Calculated properties

HfZr₃Zn₂N₂ (hafnium zirconium zinc nitride) [Cm, No. 8] by r2SCAN+SOC (remark: doubtful: it includes the strain energy of another functional's geometry) -> energy of mixing from Hf2ZnN and Zr2ZnN in the R-3m structure -5.702 meV/atom